{"compound": "triclinic CdBiAsO5", "space_group": "P-1", "method": "SevenNet-l3i5 (machine-learned potential)", "cell volume per atom [Å³ per atom]": 15.5}
{"compound": "orthorhombic Sn3Pb4Si3", "space_group": "Imm2", "method": "PBEsol", "cell volume per atom [Å³ per atom]": 32.2}